Simulation summary

* In3N2Sb in P31m, +2% uniaxial strain along [0001]: r2SCAN meta-GGA a-axis length 6.712 Å, lattice constant c 6.504 Å, volumetric mass density 6.468 g/cm³, mean nearest-neighbor separation 2.295 Å, shortest N–neighbor distance in the first coordination shell 2.150 Å, longest N–neighbour distance in the first coordination sphere 2.331 Å
* Ge<sub>3</sub>Sb<sub>2</sub>Se<sub>2</sub>Te<sub>4</sub> in R3m, no. 160: r2SCAN+rVV10 a-axis length 4.111 Å, lattice constant c 62.91 Å, volumetric mass density 6.113 g/cm³, mean nearest-neighbor separation 2.837 Å
* CsBrI<sub>6</sub> in R-3m, no. 166: DFT (PBEsol) a-axis length 11.51 Å, lattice constant c 9.627 Å, volumetric mass density 4.393 g/cm³, mean nearest-neighbor separation 2.943 Å
* Pb<sub>3</sub>CdZr<sub>5</sub> in P6<sub>3</sub>/mcm, no. 193, (0001) biaxial strain, ε = +0.5%: r2SCAN meta-GGA a-axis length 8.923 Å, lattice constant c 5.983 Å, volumetric mass density 9.581 g/cm³, mean nearest-neighbor separation 2.973 Å, shortest Cd–neighbor distance in the first coordination shell 2.919 Å, longest Cd–neighbour distance in the first coordination sphere 2.992 Å
* Pt<sub>7</sub>CoGe<sub>4</sub> in Pm, no. 6, (001) biaxial strain, ε = +1%: DFT (PBEsol) a-axis length 5.713 Å, unit-cell parameter b 4.040 Å, lattice constant c 7.692 Å, volumetric mass density 16.04 g/cm³, mean nearest-neighbor separation 2.467 Å, shortest Pt–neighbor distance in the first coordination shell 2.429 Å
* Zr2GeC MAX phase in P63/mmc, +0.75% biaxial strain in the (0001) plane: r2SCAN meta-GGA a-axis length 3.367 Å, lattice constant c 13.62 Å, volumetric mass density 6.632 g/cm³, mean nearest-neighbor separation 2.463 Å, shortest C–neighbor distance in the first coordination shell 2.320 Å, longest C–neighbour distance in the first coordination sphere 2.320 Å
* Ti<sub>2</sub>MoNbO<sub>8</sub> in C222, no. 21, (001) biaxial strain, ε = -1.5%: r2SCAN meta-GGA a-axis length 5.411 Å, unit-cell parameter b 9.645 Å, lattice constant c 5.597 Å, volumetric mass density 4.691 g/cm³, mean nearest-neighbor separation 1.966 Å, shortest Nb–neighbor distance in the first coordination shell 1.951 Å
* Cs2RhCl5 in P4/mmm: r2SCAN meta-GGA a-axis length 7.399 Å, lattice constant c 4.849 Å, volumetric mass density 3.416 g/cm³, mean nearest-neighbor separation 2.669 Å